| crystal | functional | remark | VBM offset [eV] | CBO [eV] |
|---|---|---|---|---|
| Al3InAsSb3 on AlGa3Sb4 at +0% strain, cation first | VASP (PBE) | positive if it keeps its carrier in the second material | 0.278 | -0.0462 |
| Ga₄PAs₃ strained by +0% and capped with Al₃GaP₂As₂, cation layer first | HSE06 with PBE spin-orbit shift and PBE potential alignment | positive if it keeps its carrier in the second material | 0.479 | -0.279 |
| GaP on Si7Ge at +1% strain, anion first | Our DFT code (r2SCAN) | positive if it keeps its carrier in the second material | 0.111 | 0.974 |
| Ga3InPAs3 on InAs at −1% strain, anion first | Our DFT code (r2SCAN) | positive if it keeps its carrier in the second material | -0.0949 | 0.160 |
| AlInP2 on Ga3InAs4 at −1% strain, cation first | VASP (PBE) | positive if it keeps its carrier in the second material | 0.563 | 0.914 |
| In₂AsSb strained by +1.5% and capped with InAs, cation layer first | VASP (PBE) | positive if it keeps its carrier in the second material | 0.132 | -0.204 |
| AlGaAs2 on GaAs at +1% strain, cation first | Our DFT code (r2SCAN) | positive if it keeps its carrier in the second material | 0.237 | 0.324 |
| Ga₂In₂PAs₃ strained by +0% and capped with MgZn₃Se₃Te, cation layer first | Our DFT code (PBE) | positive if it keeps its carrier in the second material | 0.982 | 0.0931 |
| InAs strained by +0% and capped with MgCdTe₂, cation layer first | Our DFT code (PBE) | positive if it keeps its carrier in the second material | 0.552 | 1.01 |
| GaSb strained by +0% and capped with Al₃GaSb₄, cation layer first | Our DFT code (r2SCAN) | positive if it keeps its carrier in the second material | 0.259 | 0.0471 |
| GaIn₃As₄ strained by +0% and capped with MgCd₃Se₄, cation layer first | VASP (PBE) | positive if it keeps its carrier in the second material | 1.22 | 0.0495 |
| Ga₂In₂PAs₃ strained by +1.75% and capped with InAs, cation layer first | HSE06 with PBE spin-orbit shift and PBE potential alignment | positive if it keeps its carrier in the second material | -0.0993 | -0.252 |
| AlGa₃Sb₄ strained by +0% and capped with AlSb, cation layer first | VASP (PBE) | positive if it keeps its carrier in the second material | 0.255 | 0.567 |
| InAs strained by −0.5% and capped with GaInAs₂, cation layer first | Our DFT code (PBE) | positive if it keeps its carrier in the second material | -0.118 | 0.0148 |
| In₂PAs strained by +1% and capped with InAs, cation layer first | Our DFT code (LDA) | positive if it keeps its carrier in the second material | -0.136 | -0.268 |
| AlAs on GaAs at −0.4% strain, cation first | VASP (LAK) | positive if it keeps its carrier in the second material | 0.583 | 0.0444 |